Computed values

Q: What does PBE0@PBE give for ZrHf3O8 (space group Cmmm) (+3.6% shear strain between [001] and [100])?
A: The theoretical band gap is 6.4 eV.

Q: What does DFT-r2SCAN give for SnSi2O6 (space group C2)?
A: The theoretical band gap is 4.0 eV.

Q: What does MS2 give for a two-dimensional structure of NbW2S6 (+2.4% uniaxial strain along a shortest lattice vector)?
A: The theoretical band gap is 0.0 eV.

Q: What does DFT-HSE06 give for B2AlSb3 (space group P3m1)?
A: The theoretical band gap is 0.0 eV.